Simulation summary

| Formula | System | Method | Remark | Result |
|---|---|---|---|---|
| gaseous WO2I⁺ | singlet, cation of: iododioxotungsten | ωB97X-D3(BJ) | - | r(W-O) (center to ligand) 1.668 Å; internuclear separation R(W–I) 2.509 Å; smallest I–W–O valence angle 106 °; largest angle subtended at W by I and O 107 °; angle between two W–O bonds 105 ° |
| WO2(OH)–OWO2OH in an aqueous environment | before any attack on the bond shown by the dash | B3LYP-D4/C-PCM | - | length of the W–O bond to the leaving group 1.892 Å |
| gaseous WOS2⁺ | doublet, rearranged, cation of: oxodisulfidotungsten | ωB97X-D3(BJ) | - | internuclear separation R(W–O) 1.658 Å; shortest W–S distance 2.242 Å |
| transition state in the aqueous cleavage of the W-O bond of WO2(OH)-OWO2OH (a cluster model of WO3) by acid hydrolysis with H3O⁺ | 3 further explicit waters, etchant at 1 mol/L, hydrolysis; at this point: W-O breaks | B3LYP-D4/C-PCM | - | length of the W–O bond to the leaving group 3.118 Å; absolute value of the imaginary frequency 34 cm^-1 |
| TS1 (aqueous W–O cleavage by HF2⁻, WO2(OH)-OWO2OH cluster model of WO3) | 3 further explicit waters, etchant at 1 mol/L, a path on which the metal first binds the new group; at this point: W-F forms | B3LYP-D4/C-PCM | - | length of the W–O bond to the leaving group 1.839 Å; absolute value of the imaginary frequency 92 cm^-1; forming W–F bond distance 2.952 Å; angle between the forming bond and the leaving-group bond 77 ° |
| gaseous WOCl4(NCMe)⁻ | doublet, in loosely held pieces, anion of: (acetonitrile)tetrachlorooxotungsten | ωB97X-D3(BJ) | - | internuclear separation R(W–O) 1.671 Å; shortest W–Cl distance 2.354 Å; internuclear separation R(W–N) 6.280 Å |
| gaseous WOF2⁺ | doublet, cation of: difluorooxotungsten | ωB97X-D3(BJ) | - | internuclear separation R(W–O) 1.646 Å; r(W-F) (center to ligand) 1.800 Å; angle between two W–F bonds 127 °; θ(F–W–O) 111 ° |
| first TS of W-O cleavage (WO3 cluster model WO2(OH)-OWO2OH, etching species F⁻, aqueous) | 3 further explicit waters, etchant at 1 mol/L, a path on which the metal first binds the new group; at this point: W-F forms and H transfer | B3LYP-D4/C-PCM | - | length of the W–O bond to the leaving group 1.923 Å; absolute value of the imaginary frequency 150 cm^-1; forming W–F bond distance 2.314 Å; angle between the forming bond and the leaving-group bond 77 ° |
| gaseous WOF4(NHMe2)⁺ | doublet, in loosely held pieces, cation of: (dimethylamine)tetrafluorooxotungsten | ωB97X-D3(BJ) | - | internuclear separation R(W–O) 1.658 Å; shortest W–F distance 1.826 Å; internuclear separation R(W–N) 4.265 Å |
| gaseous WO2HI | - | PBE0-D3(BJ) | - | W-L bond length (L bound through O) 1.686 Å; W-L bond length (L bound through H) 1.709 Å; W-L bond length (L bound through I) 2.603 Å; intrinsic atomic orbital (IAO) charge of the central W atom 1.51 e; Bader charge of the central W atom 2.44 e |
| gaseous WO2I2⁻ | doublet, anion of: diiododioxotungsten | ωB97X-D3(BJ) | - | r(W-O) (center to ligand) 1.722 Å; r(W-I) (center to ligand) 2.676 Å; angle between two W–I bonds 94 °; smallest I–W–O valence angle 111 °; largest angle subtended at W by I and O 112 °; angle between two W–O bonds 115 ° |
| gaseous WO⁻ | quartet, anion of: tungsten monoxide | ωB97X-D3(BJ) | - | internuclear separation R(W–O) 1.712 Å |
| gaseous WO2Br2 | name: dibromodioxotungsten | ωB97X-D3(BJ) | - | r(W-O) (center to ligand) 1.687 Å; r(W-Br) (center to ligand) 2.394 Å; angle between two W–Br bonds 113 °; θ(Br–W–O) 109 °; angle between two W–O bonds 107 ° |
| third transition state in the aqueous cleavage of the W-O bond of WO2(OH)-OWO2OH (a cluster model of WO3) by HF with H3O⁺ | 3 further explicit waters, etchant at 1 mol/L, its parts already together, a path on which the metal first binds the new group; at this point: W-O breaks | B3LYP-D4/C-PCM | - | length of the W–O bond to the leaving group 3.169 Å; absolute value of the imaginary frequency 49 cm^-1 |
| gaseous WO3⁻ | doublet, anion of: tungsten trioxide | ωB97X-D3(BJ) | - | r(W-O) (center to ligand) 1.752 Å; angle between two W–O bonds 116 ° |
| gaseous WOF4 | - | PBE0-D3(BJ) | - | W-L bond length (L bound through O) 1.666 Å; W-L bond length (L bound through F) 1.843 Å; intrinsic atomic orbital (IAO) charge of the central W atom 2.30 e; Bader charge of the central W atom 3.28 e |
| intermediate 1 in the scission of the W-O bond of WO3 (cluster model WO2(OH)-OWO2OH) by H3PO4 in an aqueous medium | 3 further explicit waters, etchant at 1 mol/L, a path on which the metal first binds the new group; at this point: with the bond whole and a new group other than water on the metal | B3LYP-D4/C-PCM | - | length of the W–O bond to the leaving group 1.855 Å |
| gaseous [WOCl4]2 | - | PBE0-D3(BJ) | - | W-L bond length (L bound through O) 1.661 Å; shortest W-Cl distance, centre to ligand 2.268 Å; longest W-Cl bond length, centre to ligand 3.010 Å; intrinsic atomic orbital (IAO) charge of the central W atom 1.51 e; Bader charge of the central W atom 2.67 e; M–M distance, where M is the central atom 4.223 Å |
| gaseous WOBr2 | name: dibromooxotungsten | ωB97X-D3(BJ) | a ground state's spin is unsure | internuclear separation R(W–O) 1.671 Å; r(W-Br) (center to ligand) 2.412 Å; angle between two W–Br bonds 123 °; θ(Br–W–O) 119 ° |
| transition state in the aqueous cleavage of the W-O bond of WO2(OH)-OWO2OH (a cluster model of WO3) by water | 3 further explicit waters, in pure water, hydrolysis; at this point: W-O breaks | B3LYP-D4/C-PCM | - | length of the W–O bond to the leaving group 2.830 Å; absolute value of the imaginary frequency 58 cm^-1 |
| the transition state of the gas-phase oxygen transfer WO3 + CO → WO2 + CO2 | singlet path, step 1 of 2 | ωB97X-D3(BJ) | - | length of the W–O bond that is cleaved in the reaction 1.85 Å; Mayer bond order of the reaction's scissile W–O bond 1.30; d(C–O) for the bond formed by the reaction 1.63 Å; MBO of the C–O bond that forms in the reaction 0.51 |
| gaseous W(O)H⁻ | triplet, anion of: hydridooxotungsten | ωB97X-D3(BJ) | - | internuclear separation R(W–O) 1.707 Å; internuclear separation R(W–H) 1.793 Å; θ(H–W–O) 123 ° |
| the gas-phase oxygen transfer WO2Cl2 + CO → WOCl2 + CO2 | - | ωB97X-D3(BJ) | - | R_W–O (reacting bond in reactant 1) 1.69 Å; Mayer bond order in reactant 1 of the W–O bond involved in the reaction 2.10; q(W) (Hirshfeld, reactant 1) 0.78 e |
| gaseous W(OH)4⁺ | doublet, cation of: tetrahydroxotungsten | ωB97X-D3(BJ) | - | r(W-O) (center to ligand) 1.828 Å; smallest O–W–O valence angle 97 °; largest ∠O–W–O 132 ° |
| gaseous WO2S⁻ | doublet, anion of: dioxosulfidotungsten | ωB97X-D3(BJ) | - | r(W-O) (center to ligand) 1.737 Å; internuclear separation R(W–S) 2.201 Å; angle between two W–O bonds 116 °; θ(O–W–S) 120 ° |
| product complex of the gas-phase oxygen transfer WO2Cl2 + CO → WOCl2 + CO2 | singlet | ωB97X-D3(BJ) | - | length of the W–O bond that is cleaved in the reaction 2.02 Å; Mayer bond order of the reaction's scissile W–O bond 0.80; d(C–O) for the bond formed by the reaction 1.30 Å; MBO of the C–O bond that forms in the reaction 1.04 |
| gaseous WO(NH2)4 | - | PBE0-D3(BJ) | - | W-L bond length (L bound through O) 1.698 Å; shortest W-N distance, centre to ligand 1.969 Å; longest W-N bond length, centre to ligand 1.983 Å; intrinsic atomic orbital (IAO) charge of the central W atom 1.82 e; Bader charge of the central W atom 2.89 e |
| gaseous WO2I | name: iododioxotungsten | ωB97X-D3(BJ) | - | r(W-O) (center to ligand) 1.696 Å; internuclear separation R(W–I) 2.588 Å; θ(I–W–O) 120 °; angle between two W–O bonds 111 ° |
| gaseous WOF | name: fluorooxotungsten | ωB97X-D3(BJ) | - | internuclear separation R(W–O) 1.692 Å; internuclear separation R(W–F) 1.901 Å; θ(F–W–O) 145 ° |
| gas-phase reaction WCl5 + C6H5OH → W(OC6H5)Cl4 + HCl | second reactant: a molecular model of a phenolic hydroxyl; surface modeled: an oxidised carbon mask, or a resist | ωB97X-D3(BJ) | - | d(W–O) of the new bond in the first product 1.80 Å; W–O Mayer bond order in the first product (new bond) 1.25; Hirshfeld stockholder charge on the first product's tungsten atom 0.58 e; d(H–Cl) of the new bond in the second product 1.28 Å; H-Cl Mayer BO (bond formed, product 2) 0.99 |